{"formula": "Al2BAs3", "sg": "I-4m2", "case": "-1.5% biaxial strain in the (001) plane", "xc": "SCAN+rVV10", "energy relative to the unstrained cell [meV/atom]": 4.556, "mean in-plane stress, positive in tension [GPa]": -2.492}